Computed values

Q: What does DFT (r2SCAN) give for SnHg4SeTe4 (I4/mmm, #139)?
A: The V/N is 28.1 Å3/atom.

Q: What does DFT (r2SCAN) give for RbPbBr3 (R-3c)?
A: The V/N is 39.4 Å3/atom.

Task: estimate the DFT (r2SCAN) result for HfCr3C2N2 (R-3m, #166) (remark: not the ground state; doubtful; without LO-TO splitting).
Answer: highest optical phonon frequency at Γ 668 cm-1

Q: What does DFT (LDA) give for TlCdCrI6 (P312)?
A: The theoretical electronic band gap is 0.73 eV.

Q: What does PBEsol+DMFT give for VPd2Au (R-3m, #166)?
A: The largest local d moment surviving at long times in the paramagnet is 0.753 μ_B, the largest instantaneous d-electron local moment is 2.106 μ_B and the quasi-particle mass in units of the bare band mass is 1.491.

Task: estimate the PBEsol+DMFT result for TaMn2Ga (P4/mmm, #123) (+3.6% biaxial strain in (001), no Poisson relaxation).
Answer: largest local d moment surviving at long times in the paramagnet 1.184 μ_B, largest instantaneous d-electron local moment 2.227 μ_B and quasi-particle mass in units of the bare band mass 2.580

Q: What does DFT-PBEsol give for Fr3KBr4 (Cmmm) (+3% uniaxial strain along [010], other dimensions held)?
A: The me* is 0.34 m₀.

Task: estimate the EAM (force field) result for Fe5Al2 (R-3m).
Answer: K0 142 GPa

Q: What does HISS give for SrMg6Zn4 (P-6m2, #187)?
A: The theoretical electronic band gap is 0.00 eV.

Q: What does MACE-MPA-0 (machine-learned potential) give for Ba2AgAu4Sb3 (P-4m2)?
A: The frequency of the lowest Γ-point optical mode (negative values denote imaginary frequencies) is -26.50 cm-1.

Task: estimate the PET-OMat-S (machine-learned potential) result for WCrNi6 (Pmm2).
Answer: V/N 11.4 Å3/atom

Task: estimate the DFT (r2SCAN) result for PbHgTe2 (C2/m, #12).
Answer: volumetric mass density 8.694 g cm⁻³, nearest-neighbor distance averaged over all atoms 3.042 Å, a-axis lattice constant 7.654 Å, unit cell dimension b 13.59 Å, cell parameter along the c axis 7.671 Å and β angle of the conventional unit cell 107.8 deg

Task: estimate the DFT (r2SCAN) result for HfVPd10 (C2/m, #12) (remark: doubtful).
Answer: volumetric mass density 11.87 g cm⁻³, nearest-neighbor distance averaged over all atoms 2.706 Å, unit cell dimension b 7.924 Å and cell parameter along the c axis 6.113 Å

Task: estimate the DFT-PBEsol result for NiO (Fm-3m) (spins alternating (111) planes).
Answer: volumetric mass density 7.095 g cm⁻³ and nearest-neighbor distance averaged over all atoms 2.060 Å
Experiment gives NiO (Fm-3m) a density of 6.69 g/cm³ (293 K).

Q: What does optPBE-vdW give for Ca3PbSn2O9 (P-3m1, #164)?
A: The harmonic mean of the directional hole effective masses is 1.162 m₀.

Q: What does rev-vdW-DF2 give for C5N4 (R3c, #161) (+2% biaxial strain parallel to (11-20))?
A: The median photon energy of the optical transitions is 7.930 eV, the E_strain is 0.439 meV atom⁻¹ and the direction-averaged in-plane stress σip (positive for tension) is 0.472 GPa.

Q: What does hybrid DFT (HSE06) give for RhPdIn2 (Pm-3m, #221) (remark: doubtful: it includes the strain energy of another functional's geometry)?
A: The energy relative to the Fm-3m ordering is -17.63 meV atom⁻¹.

Task: estimate the PET-MAD-S 1.6 (machine-learned potential) result for MgGeS2 (P4/mmm, #123) (remark: without LO-TO splitting).
Answer: highest optical phonon frequency at Γ 214 cm-1

Q: What does PET-MAD-S 1.6 (machine-learned potential) give for K8NaLi3Sb4 (Imm2)?
A: The E_form is -0.60 eV per atom.

Task: estimate the hybrid DFT (HSE06) result for MoS2 (Pa-3, #205) (at 2 gigapascals) (remark: doubtful).
Answer: DOS spin polarization near EF -23.40 %

Task: estimate the MS-B86bl result for ScCrO4 (Cmcm, #63) (remark: doubtful: it includes the strain energy of another functional's geometry).
Answer: relative energy vs. the I41/amd polymorph 5.87 meV atom⁻¹

Task: estimate the DFT (LDA) result for ordered Mg0.25Cd0.5Zn0.25Te (R3m, #160) (R3m configuration, 30% heteroatomic pairs) (remark: doubtful: it includes the strain energy of another functional's geometry).
Answer: total energy with respect to the R3m configuration with 40% unlike-atom pairs 0.661 meV atom⁻¹

Q: What does PET-OMat-S (machine-learned potential) give for LiY2Cu2 (P4/mbm, #127)?
A: The frequency of the lowest Γ-point optical mode (negative values denote imaginary frequencies) is 53.57 cm-1.

Task: estimate the DFT (r2SCAN) result for Pt3Ni3VSi2 (I-4m2, #119) (at 6 gigapascals).
Answer: spectral reflectance at 589 nm 66.84 %, refractive index at 589 nm 2.942, imaginary refractive index (589 nm) 4.466, refractive index at 193 nm 1.344 and imaginary refractive index (193 nm) 2.028